[B3LYP] AuRh15(BO3)16 [P-1]: calculated fundamental gap including spin–orbit effects = 2.01 eV, D_calc = 5.98 g/cm^3, E_compound − E_competing phases = 28 meV per atom
[r2SCAN+rVV10] Rb2Na (20-21) surface [P6_3/mmc]: γ_surf = 0.1 J/m²
[HSE06] YIrO3 [R-3]: net spin moment = 0.0 Bohr magnetons per atom
[r2SCAN] magnesium diarsenate [C2/c]: modulus of rigidity (G) = 53 GPa, elastic modulus = 137 GPa
[r2SCAN] Ru3Ga [C2]: D_calc = 11.29 g/cm^3, E_compound − E_competing phases = 48 meV per atom, crystal binding energy relative to isolated atoms = 5.55 eV/atom, density of states at the Fermi level = 0.69 per eV per atom
[r2SCAN] cobalt monoboride (210) surface [Pnma]: ΔE_ads of undissociated NH3 at the r²SCAN level = -1.13 eV
[r2SCAN] Ag18AuHg3In6 [C2/m]: formation energy from the elements = 0.0 eV/atom
[HSE06] Ba2H2Te [I4/mmm]: calculated lowest direct bandgap = 2.50 eV
[HSE06] Li2BaSrP2 [P-3m1]: formation energy from the elements = -1.1 eV/atom
[r2SCAN+U] Fe3(BO3)2 [Pnnm]: atomic volume = 10 Å³/atom
[r2SCAN+rVV10] Cs2Mg2SiSe [Pmma]: formation energy from the elements = -0.7 eV/atom
[r2SCAN] AgZr6P3S6 [P-31m]: bulk modulus B = 58 GPa
[r2SCAN] Co3Ir3Al2 [P4/mmm], (103) surface: γ_surf = 2.4 J/m²
[r2SCAN] CsSc3Ir11Sb2 [P4/mmm]: modulus of rigidity (G) = 58 GPa, elastic modulus = 146 GPa
[HSE06] MgBeS2 [I-42d]: net spin moment = 0.0 Bohr magnetons per atom
[r2SCAN+U] NaCa3Mn8O16 [Pm]: formation energy from the elements = -2.3 eV/atom